| crystal | space group | system | method | remark | surface energy [J/m²] |
|---|---|---|---|---|---|
| (100) LiCdPSe4 surface | #82 | d_slab = 15.4 Å | rVV10 | doubtful: it includes the strain energy of another functional's geometry | 0.37 |
| (101) Zr2TaGe2 surface | #127 | d_slab = 9.9 Å | PBEsol | - | 2.39 |